{"formula": "orthorhombic TiCuAl₆", "sg": "#65", "case": "Cu_Ti⁰ defect, 32-atom cell, from the pure elements", "xc": "PET-OMAD-S (machine-learned potential)", "ΔEf [eV]": 1.5}
{"formula": "cubic NbRh₇", "sg": "#225", "case": "Cᵢ⁰ defect, 32-atom cell, Nb-rich", "xc": "PET-OMat-S (machine-learned potential)", "ΔEf [eV]": 0.6}
{"formula": "Y5Si3", "sg": "I4/mcm", "case": "neutral Si vacancy (10-fold site), 32-atom cell, Y-rich", "xc": "DFT-r2SCAN", "ΔEf [eV]": 1.5}
{"formula": "Ba2Zr6O13", "sg": "C2/m", "case": "neutral O vacancy (site 1 of 7), 42-atom cell, from the pure elements", "xc": "vdW-DF2", "remark": "doubtful: it includes the strain energy of another functional's geometry", "ΔEf [eV]": 6.5}
{"formula": "tetragonal Nb₅MoSn₂", "sg": "#115", "case": "Cᵢ⁰ defect, 32-atom cell, from the pure elements", "xc": "SG4", "remark": "doubtful: it includes the strain energy of another functional's geometry", "ΔEf [eV]": 0.9}
{"formula": "rhombohedral NaMoCl₆", "sg": "#148", "case": "Clᵢ⁰ defect, 32-atom cell, from the pure elements", "xc": "DFT-r2SCAN", "ΔEf [eV]": 0.8}
{"formula": "monoclinic Sr₃Zn₈Ga₃", "sg": "#12", "case": "V_Ga⁰ defect (4-fold site), 28-atom cell, from the pure elements", "xc": "DFT-r2SCAN", "remark": "doubtful: a label or description may not fit the structure that was computed", "ΔEf [eV]": 1.2}
{"formula": "orthorhombic In₃Ga₃P₄As₂", "sg": "#25", "case": "V_In⁰ defect (next to 4 P), 24-atom cell, from the pure elements", "xc": "SevenNet-l3i5 (machine-learned potential)", "ΔEf [eV]": 3.6}